DFT results

* ordered GeSe0.25Te0.75 [Cm], neutral Se antisite on the Te site (site 1 of 2), pure-element reservoirs, 24-atom supercell: DFT (PBEsol) formation energy -0.2 eV
* AgAu2Ba6Pd [R3], neutral Ba vacancy (site 2 of 2), pure-element reservoirs, 30-atom supercell: vdW-DF2 (remark: doubtful: it includes the strain energy of another functional's geometry) formation energy 2.0 eV
* LuPdSn [P31m], neutral Pd vacancy (next to 3 Lu and 6 Sn), pure-element reservoirs, 27-atom supercell: DFT (PBEsol) formation energy 1.9 eV
* YLu2TaO7 [Cmcm], neutral Y vacancy, 44-atom cell, from the pure elements: DFT (PBEsol) (remark: doubtful) formation energy 13.5 eV
* Na2ThF6 [P-31m], neutral F vacancy, 27-atom cell, from the pure elements: mBEEF (remark: doubtful: it includes the strain energy of another functional's geometry) formation energy 6.8 eV
* ordered Ta1.5Nb1.5Pt [R32], neutral Pt antisite on the Nb site, pure-element reservoirs, 32-atom supercell: OFR2 (remark: doubtful: it includes the strain energy of another functional's geometry) formation energy -0.5 eV
* HfAuAl [F-43m], neutral Hf interstitial, 48-atom cell, from the pure elements: r2SCAN+D3(BJ)-ATM (remark: doubtful) formation energy 2.1 eV
* ordered Zr0.2Ti0.8Se2 [P-3m1], neutral native Se interstitial, pure-element reservoirs, 45-atom supercell: HSE06+D3(BJ) (remark: doubtful: it includes the strain energy of another functional's geometry) formation energy 1.2 eV
* Al7CaNi5 [Imm2], neutral Ca antisite on the Al site (next to 5 Al, 2 Ca and 5 Ni), pure-element reservoirs, 26-atom supercell: DFT (r2SCAN) formation energy 2.8 eV
* BaP2Pt2 [I4/mmm], neutral native P interstitial, pure-element reservoirs, 25-atom supercell: DFT (PBEsol) formation energy 1.6 eV
* BaCuSr2 [R3m], neutral Sr antisite on the Ba site, pure-element reservoirs, 28-atom supercell: DFT (PBEsol) formation energy 0.0 eV
* ordered Hf0.5Ti1.5CN [P4/mmm], neutral N vacancy (next to 2 Hf and 4 Ti), pure-element reservoirs, 32-atom supercell: BLYP (remark: doubtful: it includes the strain energy of another functional's geometry) formation energy 2.9 eV
* Ga2MgN4Sn [Pm], neutral Mg antisite on the Sn site, pure-element reservoirs, 32-atom supercell: DFT (LDA) (remark: doubtful: it includes the strain energy of another functional's geometry) formation energy 1.2 eV
* famatinite-type In0.75Ga0.25As, neutral In antisite on the Ga site, pure-element reservoirs, 32-atom supercell: DFT (LDA) (remark: doubtful: it includes the strain energy of another functional's geometry) formation energy 0.1 eV
* S2SeY3 [P-3m1], neutral interstitial N atom, pure-element reservoirs, 24-atom supercell: SevenNet-l3i5 (machine-learned potential) formation energy -0.1 eV
* Ba2CuGeSi2 [Fmmm], neutral Si vacancy, pure-element reservoirs, 24-atom supercell: DFT (r2SCAN) formation energy 1.9 eV
* HfZrO2Se2 [Pmm2], neutral H interstitial, 24-atom cell, from the pure elements: DFT (LDA) (remark: doubtful: it includes the strain energy of another functional's geometry) formation energy -0.6 eV
* Mg2Pd3Sb [P-3m1], neutral Pd antisite on the Mg site (site 1 of 3), pure-element reservoirs, 36-atom supercell: vdW-DF2 (remark: doubtful: it includes the strain energy of another functional's geometry) formation energy 0.9 eV
* LiSnBr3, neutral Sn vacancy in a sheet, 20-atom cell, from the pure elements: MACE-MPA-0+D3(BJ) (machine-learned potential) formation energy 2.0 eV
* Pb3S4Sn [Pmn21], neutral S vacancy (site 1 of 3), pure-element reservoirs, 32-atom supercell: DFT (r2SCAN) formation energy 2.4 eV
* Ag2Al6Ga3 [R-3m], neutral Ga vacancy (site 2 of 2), pure-element reservoirs, 44-atom supercell: DFT (PBEsol) (remark: doubtful) formation energy 0.6 eV
* HfNi6Si4 [P-6m2], neutral Si vacancy (9-fold site), 33-atom cell, from the pure elements: SevenNet-l3i5 (machine-learned potential) formation energy 2.1 eV
* Al2CuPtRu2 [Cmmm], neutral Ru antisite on the Cu site, pure-element reservoirs, 24-atom supercell: DFT (PBEsol) formation energy 0.5 eV
* CrMnNb2 [P4/mmm], neutral Nb vacancy, pure-element reservoirs, 32-atom supercell: BLYP (remark: doubtful: it includes the strain energy of another functional's geometry) formation energy 3.4 eV
* Rb2Po3 [Cc], neutral Rb vacancy (site 1 of 2), 30-atom cell, Rb-rich: hybrid DFT (HSE06) (remark: doubtful: it includes the strain energy of another functional's geometry) formation energy 2.6 eV
* AlGa5NP5 [Pm], neutral Ga vacancy (site 5 of 5), pure-element reservoirs, 24-atom supercell: hybrid DFT (HSE06) (remark: doubtful: it includes the strain energy of another functional's geometry) formation energy 5.0 eV
* CoRhTiZn [F-43m], neutral Ti vacancy, pure-element reservoirs, 32-atom supercell: DFT (r2SCAN) formation energy 4.3 eV
* silicon pyrophosphate (SiP2O7) [P21/c], neutral O vacancy (site 2 of 4), pure-element reservoirs, 40-atom supercell: DFT (PBEsol) formation energy 4.5 eV
* Al8Pd4Sr [C2/m], neutral Pd antisite on the Al site (10-fold site), pure-element reservoirs, 26-atom supercell: DFT (r2SCAN) formation energy -0.2 eV
* O3SnTl2 [Pnma], neutral interstitial Li atom, pure-element reservoirs, 48-atom supercell: r2SCAN+rVV10 formation energy -0.5 eV
* Mo5NbW2 [I4/mmm], neutral Mo vacancy (next to 2 Mo, 2 Nb and 4 W), pure-element reservoirs, 32-atom supercell: r2SCAN+SOC (remark: doubtful: it includes the strain energy of another functional's geometry) formation energy 3.6 eV
* ordered In0.375Ga0.625Se0.625S0.375 [P3m1], neutral Se vacancy (site 1 of 5), pure-element reservoirs, 64-atom supercell: DFT (LDA) (remark: doubtful: it includes the strain energy of another functional's geometry) formation energy 3.0 eV